L12 Fe3Pt in No. 221, Cr-on-Pt substitution, substituted fraction x = 1/8 by PBEsol+DMFT -> maximum PM-phase persistent d-shell moment 2.239 μ_B, max. instantaneous d moment 3.019 μ_B
Mn2Fe4PdNi5 in No. 10, Cr-on-Mn substitution, substituted fraction x = 1/4 by PBEsol+DMFT -> maximum PM-phase persistent d-shell moment 3.317 μ_B, max. instantaneous d moment 3.531 μ_B